Task: estimate the LAK on r2SCAN geometries result for an In atom (neighbours O at 2.15, 2.15, 2.16, 2.19, 2.25 and 2.27 Å; nearest metal Ga at 3.24 Å; 3.62 Å from the defect) at an O vacancy with one H 3.4 Å away (charge 0; as H on metal; the missing O was bonded to 3 In and 1 Ga; the metals nearest to the vacant site are In at 1.6 Å, Ga at 2.2 Å, In at 2.3 Å, In at 3.3 Å and Ga at 3.6 Å) in a-InGaO (In:Ga = 1:1) (remark: not checked against measurements; a learned potential made the glass; the isotropic part lacks core polarization; this form is never the stable one in HSE06).
Answer: isotropic ¹¹⁵In hyperfine coupling 31.5 MHz, principal ¹¹⁵In hyperfine value (smallest in size) 29.3 MHz, principal ¹¹⁵In hyperfine value (middle in size) 29.4 MHz and principal ¹¹⁵In hyperfine value (largest in size) 35.8 MHz

Task: estimate the r2SCAN on HSE06 geometries result for the Cr–Zn complex (Cr_i–Zn_Si) in Si (charge -1, spin 5/2, about C3v symmetry, nucleus: Si with 4 Si at 2.36 to 2.41 Å and 1 Cr at 2.77 Å, 2.77 Å from the atom with the most spin, mean of 3 alike) (remark: the isotropic part lacks core polarization).
Answer: isotropic ²⁹Si hyperfine coupling a 3.25 MHz and axial ²⁹Si hyperfine coupling b (A∥ = a + 2b) -1.43 MHz

Q: What does rev-vdW-DF2 give for the reaction Hf(N(CH3)2)Cp(NH)* → HfCp(NH)* + N(CH3)2* on Hf/N-terminated HfN(100)?
A: The Hf-N distance in the transition state (breaking bond) is 3.47 Å, the magnitude of the transition state's imaginary frequency (rigid slab) is 154 cm-1, the net Bader charge on the adsorbate in the transition state is -0.96 e and the zero-point correction to the forward barrier is -0.06 eV.

Q: What does LAK ΔSCF on r2SCAN geometries give for an O atom (neighbours Zn at 1.90 Å (which has 3 O), In at 2.11 Å (5 O), In at 2.14 Å (6 O), In at 2.46 Å (6 O); 2.28 Å from the defect) at an O vacancy (charge +2; the missing O was bonded to 2 In and 1 Zn; nearest metals In at 2.3 Å, Zn at 2.4 Å, In at 2.6 Å, Zn at 2.9 Å and In at 3.1 Å) in amorphous In-Ga-Zn oxide (In:Ga:Zn = 4:1:1) (remark: not checked against measurements; a learned potential made the glass; without the cell's charged background, about 0.2 eV higher per unit of positive charge)?
A: The core-level O 1s binding-energy shift (relative to its element's mean in the defect-free film) is 0.09 eV.

Task: estimate the LAK on r2SCAN geometries result for an O atom (bonded to 3 In and 1 Ga; 2.39 Å from the defect) at an O vacancy (charge +2; the missing O was bonded to 2 In and 1 Ga; nearest metals Ga at 1.9 Å, In at 2.5 Å, In at 2.8 Å, In at 3.2 Å and In at 3.6 Å) in amorphous In-Ga oxide (In:Ga = 2:1) (remark: such values missed their lab check; a learned potential made the glass; includes a lasting rearrangement of the glass).
Answer: quadrupole coupling C_Q of ¹⁷O -3.20 MHz

Q: What does PBEsol ΔSCF on r2SCAN+rVV10 geometries give for a C atom (bonded to 3 H and C; one of 3 alike) of intact adsorbed tBuOH on bare Cu(111) (coverage 1.14 per nm²) (remark: its lab check passed, but had no case like this; the hole is probably overscreened in this small cell)?
A: The core-level C 1s binding energy (from the Fermi level, calibrated to one measured line) is 284.78 eV.

Task: estimate the PBEsol on HSE06 geometries result for the F–F complex (FO–FO) in o-HfO2 (Pca21) (charge -1, spin 1/2, on the O site with 3 Hf at a mean 2.10 Å and the O site with 4 Hf at a mean 2.18 Å, about C1 symmetry, nucleus: Hf with 6 O at 2.13 to 2.23 Å and 1 F at 2.30 Å, 3.31 Å from the atom with the most spin) (remark: hardly checked against measurements for such a metal; this charge is never the stable one; the electron may be partly the host's own; the orbital term is left out, and may be large; the isotropic part lacks core polarization).
Answer: isotropic ¹⁷⁷Hf hyperfine coupling a -13.9 MHz and axial ¹⁷⁷Hf hyperfine coupling b (A∥ = a + 2b) 2.75 MHz

Q: What does LAK on r2SCAN geometries give for a Zn atom (bonded to 4 O at 1.92 to 2.11 Å) (the lower in coupling of 2 such) in amorphous In-Ga-Zn oxide (In:Ga:Zn = 1:3:6) (defect-free, quenched sample 7) (remark: such values missed their lab check; a learned potential made the glass)?
A: The quadrupole coupling C_Q of ⁶⁷Zn is 28.5 MHz.

Q: What does r2SCAN+rVV10 give for the band of the wag of CH2 bonded to N and Ru (mixed with the rock of CH3 bonded to N; one mode per cell) at the reacting site after the step NMe2* → MeN=CH2* + H* (earlier: NMe2 is adsorbed alone) on bare Ru(0001) surface (cell covering 1.0 square nanometres) (remark: such values missed their lab check in r2SCAN+rVV10; the product may have lower forms)?
A: The harmonic wavenumber is 1063 cm-1.

Q: What does rev-vdW-DF2 on r2SCAN+rVV10 geometries give for the reaction W-O + HF → W-F + H-O of one molecule with one W-O bond in amorphous-phase WO3 (at a typical 1.69 Å W–O bond, attacked W bonded to 6 O, leaving O bonded to 1 W) (remark: not checked against measurements; a learned potential made the glass; its cells are open ones, with large voids; the search is unsure in glasses with a metal)?
A: The energy of the molecule beside the bond before it reacts (relative to the free gas and the empty glass) is -0.38 eV.

Q: What does r2SCAN+rVV10 give for the reaction O-H* + SiH(NMe2)3 → O-SiH(NMe2)2* + HNMe2 (first ligand exchange) on hydroxylated anatase TiO2(001) surface with a terminal OH density of 4.7 nm⁻² (cell cross-section 1.28 nm² parallel to the surface) (remark: the saddle covers only a later part of the step)?
A: The Bader charge of the reacting O atom at the transition state is -1.25 e, the Bader charge of the reacting H atom at the transition state is 0.42 e, the Bader charge of the reacting Si atom at the transition state is 3.10 e and the Bader charge of the reacting N atom at the transition state is -1.23 e.

Task: estimate the DFT (PBEsol) result for tetragonal P42/nmc ZrO2 with Sn substituting 6.25% of the cations (0% biaxial strain relative to the polar phase's (111) plane, lowest-energy orientation for this phase, one Zr30Sn2O64 SQS cell) (remark: not checked against measurements).
Answer: mean optical permittivity 5.55

Task: estimate the DFT (r2SCAN) result for a free-standing 1.51 nm diameter [001] nanowire of NiSi (Pnma) (84 atoms per repeat, as Ni42Si42) (remark: this method missed its lab check on elements' work functions; partly reconstructed from the ideal cut).
Answer: work function 4.63 eV

Task: estimate the LAK on r2SCAN geometries result for a Zn atom (bonded to 4 O; 2.08 Å from the defect) at an O vacancy (charge 0; the missing O was bonded to 1 Ga and 2 Zn; nearest metals Ga at 1.4 Å, Zn at 1.5 Å, Zn at 2.1 Å, Zn at 3.1 Å and In at 3.5 Å) in amorphous phase of In-Ga-Zn-O with 2:1:3 cation stoichiometry (remark: such values missed their lab check; a learned potential made the glass).
Answer: quadrupole coupling C_Q of ⁶⁷Zn 15.1 MHz

Task: estimate the r2SCAN + harmonic transition-state theory result for interstitial C diffusion in hexagonal Re (P63/mmc) ([001] direction, where diffusivity is lowest) (remark: this method missed its lab check on diffusivities).
Answer: log10 of the diffusivity in m²/s (100 °C) -44.3, log10 of the diffusivity in m²/s (400 °C) -27.2, log10 of the diffusivity in m²/s (800 °C) -19.2, activation energy of diffusion (Arrhenius slope at 400 °C) 2.86 eV and log10 of the diffusion prefactor D0 in m²/s (400 °C) -5.8

Task: estimate the PBEsol ΔSCF on r2SCAN+rVV10 geometries result for a surface Ga atom (bonded to 3 N, and to I of the adsorbate; 0.1 Å below the adsorbate-free surface's top heavy atom) beside reacted SiH2I2 (split into H2ISi (on Ga and N) and I (on Ga)) on clean GaN(10-10) (surface coverage 1.01 nm⁻²) (remark: its lab check passed, but had no case like this; its calibration, in a metal, may not carry over; other products may be lower).
Answer: core-level Ga 2p3/2 binding energy (from the vacuum level of the adsorbate-free surface, calibrated to one measured line) 1121.76 eV